Calculated properties

[DFT (r2SCAN)] CaTe2O5 (P21/c), at 300 K: lattice thermal conductivity (a) = 1.4 W/(m K), lattice thermal conductivity (b) = 1.1 W/(m K), lattice thermal conductivity (c) = 1.8 W/(m K)